MgZnSSe [P63mc]
functional: GGA-PBEsol
calculated band gap: 1.91 eV

orthorhombic Pt2CoPdNi4Si4 [Amm2], (001) biaxial strain, ε = +0.5%
functional: GGA-PBEsol
volume: 12.2 Å³/atom

monoclinic Ti2Mo5 [C2/m]
functional: r²SCAN
density of states within about 0.2 eV of the Fermi level: 0.728 states/eV per atom

Ba2IrPtIn4 [Amm2], -1% uniaxial strain along [010]
functional: r²SCAN
remark: doubtful
density of states within about 0.2 eV of the Fermi level: 0.403 states/eV per atom